{"formula": "Pd6Cu2Ga", "sg": "Fmmm, #69", "xc": "DFT (r2SCAN)", "Pd–Cu nearest-neighbor distance [Å]": 2.55, "Pd–Ga nearest-neighbor distance [Å]": 2.56}
{"formula": "TlSiF5", "sg": "Imm2, #44", "xc": "DFT (r2SCAN)", "Si–F nearest-neighbor distance [Å]": 1.61, "Tl–F nearest-neighbor distance [Å]": 2.79}
{"formula": "Mn4CrO8", "sg": "C2/m, #12", "xc": "r2SCAN+U", "Mn–O nearest-neighbor distance [Å]": 1.91, "Cr–O nearest-neighbor distance [Å]": 1.98}
{"formula": "La6Ge2AsSe3", "sg": "C2/m", "xc": "r2SCAN+rVV10", "La–Ge nearest-neighbor distance [Å]": 3.01, "La–As nearest-neighbor distance [Å]": 3.05, "La–Se nearest-neighbor distance [Å]": 3.12}
{"formula": "CsCl-type LuMg", "xc": "DFT (r2SCAN)", "Lu–Mg nearest-neighbor distance [Å]": 3.22}
{"formula": "Ca5YSe6", "sg": "C2/m, #12", "xc": "r2SCAN+rVV10", "Y–Se nearest-neighbor distance [Å]": 2.89, "Ca–Se nearest-neighbor distance [Å]": 2.93}
{"formula": "K2AgPS4", "sg": "P-1, #2", "xc": "r2SCAN+rVV10", "P–S nearest-neighbor distance [Å]": 2.03, "Ag–S nearest-neighbor distance [Å]": 2.46, "K–S nearest-neighbor distance [Å]": 3.11}
{"formula": "KAcAu2As2", "sg": "P-3m1", "xc": "r2SCAN+rVV10", "Au–As nearest-neighbor distance [Å]": 2.60, "Ac–As nearest-neighbor distance [Å]": 3.30, "K–Au nearest-neighbor distance [Å]": 3.49}
{"formula": "Ni8Al2P", "sg": "Immm, #71", "xc": "DFT (r2SCAN)", "Ni–P nearest-neighbor distance [Å]": 2.12, "Ni–Al nearest-neighbor distance [Å]": 2.42, "Ni–Ni nearest-neighbor distance [Å]": 2.45}
{"formula": "TbDyS2Cl2", "sg": "Pmm2", "xc": "r2SCAN+rVV10", "Dy–Cl nearest-neighbor distance [Å]": 2.66, "Tb–Cl nearest-neighbor distance [Å]": 2.67, "Dy–S nearest-neighbor distance [Å]": 2.71, "Tb–S nearest-neighbor distance [Å]": 2.71}
{"formula": "CsKCo2Br6", "sg": "C2/c", "xc": "r2SCAN+U+rVV10", "Co–Br nearest-neighbor distance [Å]": 2.37, "K–Br nearest-neighbor distance [Å]": 3.16, "Cs–Br nearest-neighbor distance [Å]": 3.61}
{"formula": "La2MgAu4Sn", "sg": "P-3m1, #164", "xc": "DFT (r2SCAN)", "Mg–Au nearest-neighbor distance [Å]": 2.85, "Au–Sn nearest-neighbor distance [Å]": 2.96, "La–Au nearest-neighbor distance [Å]": 3.05}